Task: estimate the r²SCAN+rVV10 with HSE06 band edges result for a cubic TiW(111) [bcc (111)]/rhombohedral Sr3P2O8(0001) stack (remark: this method failed a lab check: a barrier's change between two metals on one substrate).
Answer: n-type Schottky barrier height 2.53 eV and p-type Schottky barrier height 5.00 eV

Experiment gives the interface of Si with SiO2 (amorphous) a conduction band offset of 3.25 eV (SiO2's edge is the higher, film, barrier from low-resistivity Si electrode to thermally grown oxide). Experiment gives the interface of SiO2 with Si a valence band offset of 4.7 eV (in size, (100) face, conventional thermal oxide, X-ray photoemission).
Q: What does r²SCAN+rVV10 with HSE06 band edges give for SiO2(101) (P4_32_12) deposited on cubic Si(110), fit 3?
A: The barrier height for holes going from SiO2 to Si is -3.95 eV and the barrier height for electrons going from Si to SiO2 is 2.53 eV.

Q: What does r2SCAN give for Ge(100) covered by Sn?
A: The γ_int is 0.455 J/m2.

Task: estimate the r²SCAN+rVV10 result for half-Heusler LiZnN(110) grown on rhombohedral Al2O3(01-12).
Answer: W_sep 1.95 J/m2, shortest nearest-neighbour distance across the interface 1.82 Å and interfacial dipole energy -1.12 eV

Q: What does HSE06 with r²SCAN's spin-orbit shift give for a vertical MoSeTe/ZrSSe heterostructure of monolayers (remark: unreliable, as it has next to no gap)?
A: The computed energy gap of ZrSSe is 1.38 eV and the computed energy gap of MoSeTe is 1.59 eV.

Task: estimate the r²SCAN with hybrid band edges result for Al0.9Ta0.1O1.6 on GaN (remark: a learned potential made the glass; this method failed a lab check: barrier for electrons).
Answer: electron tunneling barrier 2.46 eV

Task: estimate the HSE06 with spin–orbit coupling result for the MgS/Cd0.125Mg0.875S0.9375Se0.0625 heterojunction (substrate: Cd0.125Mg0.875S0.9375Se0.0625(001)).
Answer: barrier height for electrons going from MgS to Cd0.125Mg0.875S0.9375Se0.0625 -0.304 eV, barrier height for holes going from MgS to Cd0.125Mg0.875S0.9375Se0.0625 -0.226 eV, computed energy gap of MgS 4.48 eV and computed energy gap of Cd0.125Mg0.875S0.9375Se0.0625 3.95 eV

Q: What does r²SCAN+rVV10 give for cubic MgPd(110) grown on monoclinic Cu2GeS3(010)?
A: The shortest nearest-neighbour distance across the interface is 2.43 Å and the interfacial dipole energy is -0.638 eV.